Computed values

## calcium magnesium selenide (Ca2MgSe3) [No. 164]
PBE0-1/3 results
computed band gap: 4.41 eV

## intermetallic Mg3ZnCd [No. 44], at 0.5 GPa
LAK results
computed band gap: 0.00 eV